Calculations on orthorhombic V3GeC (#63) with r2SCAN yield a mass per unit volume of 6.63 g/cc, a formation energy ΔE_cp relative to the most competing phases of -5 meV per atom, a crystal binding energy relative to isolated atoms of 5.63 eV/atom and a density of states at the Fermi level of 0.55 per eV per atom.